Zr2VFe3 (space group R-3m), under 12 GPa; optB88-vdW+SOC; net moment: 0.36 μB per atom
Sr2N2Cl (space group C2/c); r2SCAN meta-GGA; volume: 19.9 Å³ per atom